DFT results

- monoclinic KClO3 in P21/m, No. 11: r²SCAN B/G ratio 1.86, speed of sound (longitudinal) 3.72 km s⁻¹, transverse sound velocity 2.08 km s⁻¹, average sound speed v_avg 2.32 km s⁻¹, θD 268 K, minimum lattice thermal conductivity κ_min 0.66 W m-1 K-1
- Sc7Fe2Te2 in Imm2, No. 44: r²SCAN (remark: metallic, and in good metals electrons carry most of the heat) B/G ratio 1.68, speed of sound (longitudinal) 5.16 km s⁻¹, transverse sound velocity 2.97 km s⁻¹, average sound speed v_avg 3.30 km s⁻¹, θD 352 K, minimum lattice thermal conductivity κ_min 0.79 W m-1 K-1
- HgZn3S4 in Pmn21: r²SCAN B/G ratio 2.52, speed of sound (longitudinal) 4.63 km s⁻¹, transverse sound velocity 2.36 km s⁻¹, average sound speed v_avg 2.64 km s⁻¹, θD 285 K, minimum lattice thermal conductivity κ_min 0.68 W m-1 K-1
- Pt2B in P21/c, No. 14: r²SCAN (remark: metallic, and in good metals electrons carry most of the heat) B/G ratio 4.73, speed of sound (longitudinal) 4.28 km s⁻¹, transverse sound velocity 1.74 km s⁻¹, average sound speed v_avg 1.97 km s⁻¹, θD 249 K, minimum lattice thermal conductivity κ_min 0.78 W m-1 K-1
- BiScSe3 in P21/m, No. 11: r²SCAN+rVV10 B/G ratio 1.93, speed of sound (longitudinal) 3.28 km s⁻¹, transverse sound velocity 1.82 km s⁻¹, average sound speed v_avg 2.03 km s⁻¹, θD 200 K, minimum lattice thermal conductivity κ_min 0.42 W m-1 K-1
- Ca6AgZn in I4/mmm: r²SCAN (remark: metallic, and in good metals electrons carry most of the heat) B/G ratio 1.74, speed of sound (longitudinal) 4.07 km s⁻¹, transverse sound velocity 2.32 km s⁻¹, average sound speed v_avg 2.58 km s⁻¹, θD 238 K, minimum lattice thermal conductivity κ_min 0.47 W m-1 K-1
- Bi2Ge3Te6 in R3m: r²SCAN+rVV10 (remark: metallic, and in good metals electrons carry most of the heat) B/G ratio 1.50, speed of sound (longitudinal) 2.97 km s⁻¹, transverse sound velocity 1.76 km s⁻¹, average sound speed v_avg 1.95 km s⁻¹, θD 186 K, minimum lattice thermal conductivity κ_min 0.37 W m-1 K-1
- La8BiSb5 in I-4: r²SCAN+rVV10 (remark: metallic, and in good metals electrons carry most of the heat) B/G ratio 1.83, speed of sound (longitudinal) 3.63 km s⁻¹, transverse sound velocity 2.04 km s⁻¹, average sound speed v_avg 2.27 km s⁻¹, θD 211 K, minimum lattice thermal conductivity κ_min 0.42 W m-1 K-1
- Ti5MoBi2 in I4/mmm: r²SCAN (remark: metallic, and in good metals electrons carry most of the heat) B/G ratio 2.05, speed of sound (longitudinal) 4.92 km s⁻¹, transverse sound velocity 2.68 km s⁻¹, average sound speed v_avg 2.99 km s⁻¹, θD 337 K, minimum lattice thermal conductivity κ_min 0.82 W m-1 K-1
- Ba2MgP2 in Ibam, No. 72: r²SCAN+rVV10 B/G ratio 2.29, speed of sound (longitudinal) 4.21 km s⁻¹, transverse sound velocity 2.21 km s⁻¹, average sound speed v_avg 2.47 km s⁻¹, θD 238 K, minimum lattice thermal conductivity κ_min 0.50 W m-1 K-1
- BaNbF6 in P-1, No. 2: r²SCAN B/G ratio 1.84, speed of sound (longitudinal) 3.83 km s⁻¹, transverse sound velocity 2.15 km s⁻¹, average sound speed v_avg 2.39 km s⁻¹, θD 291 K, minimum lattice thermal conductivity κ_min 0.75 W m-1 K-1
- Ti3Nb2Sn in Cmmm, No. 65: r²SCAN (remark: metallic, and in good metals electrons carry most of the heat) B/G ratio 2.40, speed of sound (longitudinal) 5.49 km s⁻¹, transverse sound velocity 2.84 km s⁻¹, average sound speed v_avg 3.18 km s⁻¹, θD 362 K, minimum lattice thermal conductivity κ_min 0.91 W m-1 K-1
- Ca6HfO8 in Fm-3m, No. 225: r²SCAN B/G ratio 1.47, speed of sound (longitudinal) 7.04 km s⁻¹, transverse sound velocity 4.20 km s⁻¹, average sound speed v_avg 4.65 km s⁻¹, θD 569 K, minimum lattice thermal conductivity κ_min 1.5 W m-1 K-1
- YSc5Cu6 in Immm, No. 71: r²SCAN (remark: metallic, and in good metals electrons carry most of the heat) B/G ratio 2.32, speed of sound (longitudinal) 5.11 km s⁻¹, transverse sound velocity 2.67 km s⁻¹, average sound speed v_avg 2.99 km s⁻¹, θD 342 K, minimum lattice thermal conductivity κ_min 0.86 W m-1 K-1
- Er4NiGa12 in Im-3m, No. 229: r²SCAN (remark: metallic, and in good metals electrons carry most of the heat) B/G ratio 1.49, speed of sound (longitudinal) 4.43 km s⁻¹, transverse sound velocity 2.64 km s⁻¹, average sound speed v_avg 2.92 km s⁻¹, θD 333 K, minimum lattice thermal conductivity κ_min 0.79 W m-1 K-1
- K2Mn(SO4)2·2H2O in P-1: r²SCAN+U B/G ratio 2.21, speed of sound (longitudinal) 4.73 km s⁻¹, transverse sound velocity 2.52 km s⁻¹, average sound speed v_avg 2.81 km s⁻¹, θD 367 K, minimum lattice thermal conductivity κ_min 1.0 W m-1 K-1